Compound	System	Theory	Remark	Total electron-impact ionization cross section at 70 eV [Å²]	Total electron-impact ionization cross section at 100 eV [Å²]	Total electron-impact ionization cross section at 200 eV [Å²]	Total electron-impact ionization cross section at 500 eV [Å²]	Total electron-impact ionization cross section at 1000 eV [Å²]
gaseous SiCpF	name: (cyclopentadienyl)fluorosilicon	binary-encounter-Bethe (BEB) theory on G0W0 levels//ωB97X-D3(BJ)	not checked against measurements	16.0	15.6	12.4	7.31	4.44
gaseous ZnMe(tBu)	name: (tert-butyl)(methyl)zinc	binary-encounter-Bethe (BEB) theory on G0W0 levels//ωB97X-D3(BJ)	not checked against measurements	18.3	17.9	14.6	8.91	5.54